DFT results

r²SCAN + spin-orbit coupling predicts that electrons in CaS2O3·6H2O (P-1) has a thermoelectric power at 600 K and a carrier density of 1e+18 cm⁻³ of -603 μV K⁻¹, a thermoelectric power at 600 K and a carrier density of 1e+19 cm⁻³ of -406 μV K⁻¹, a thermoelectric power at 600 K and a carrier density of 1e+20 cm⁻³ of -221 μV K⁻¹ and a thermoelectric power at 600 K and a carrier density of 1e+21 cm⁻³ of -80 μV K⁻¹.

HSE06 + spin-orbit coupling predicts that n-type carriers in SbS$_2$ (C2/m, no. 12) has a thermoelectric power at 900 K and a carrier density of 1e+18 cm⁻³ of -640 μV K⁻¹, a thermoelectric power at 900 K and a carrier density of 1e+19 cm⁻³ of -441 μV K⁻¹, a thermoelectric power at 900 K and a carrier density of 1e+20 cm⁻³ of -245 μV K⁻¹ and a thermoelectric power at 900 K and a carrier density of 1e+21 cm⁻³ of -88 μV K⁻¹.